First-principles data

1. the reaction Rh(C2H4)2(acac)(g) + 3/4 CH3OH(g) → Rh(s) + 2 C2H4(g) + 3/2 C2H2(g) + 11/4 CO(g) + 7/2 H2(g), acac: acetylacetonate: RPBE//rev-vdW-DF2 (remark: this method missed its lab check, putting depositions too far uphill) electronic reaction energy ΔEr 6.89 eV, reaction free energy at 200 °C with each gas at 1 bar 0.25 eV, reaction free energy at 300 °C with each gas at 1 bar -0.90 eV, reaction free energy at 400 °C with each gas at 1 bar -2.05 eV